Calculated properties

Q: What does HSE03 give for an atomically thin sheet of WSe2 (both in-plane lattice constants changed by -0.5%)?
A: The electron affinity χ is 3.49 eV.

Task: estimate the PBE result for Bi (Fm-3m).
Answer: N(E_F) 0.722 states/eV per atom and average Fermi velocity 12.25 10⁵ m/s